First-principles data

## SnGa2CdO6 in C2/c, monoclinic, bismuth incorporated on the tin sublattice (Bi_Sn), site fraction 1/4
DFT-PBEsol results
remark: doubtful: the moment doesn't fit the electron count, so bands are partly filled on this k-mesh
total spin magnetic moment of the cell: 0.780 μB
maximum spin magnetic moment on a single atom: 0.148 μB